DFT results

Formula  Symmetry  Case  Method  Remark  Result
rhombohedral Ti2VRuO6  R3  v_Ti^0 (site 2 of 2), 40-atom supercell, elemental reference states  GGA-PBEsol  -  E_form 2.66 eV
orthorhombic KO2Cl  Cmcm  P_O, 6.25% P substitution  r2SCAN meta-GGA  -  net spin magnetization integrated over the cell 1 Bohr magnetons; largest single-site spin moment (m_max) 0.303 Bohr magnetons
Cu2HgSiS3Te  Cm  Sb substituting for Si, 1 in 4  r²SCAN+D3(BJ)  doubtful: it includes the strain energy of another functional's geometry  substitution energy 1.91 eV
MgZn6O7  R3  neutral Zn vacancy (site 1 of 2), 28-atom cell  r2SCAN meta-GGA  -  avg. 1NN radial relaxation around the defect (+ outward, − inward) 0.202 angstrom; max. displacement of host atoms 0.207 angstrom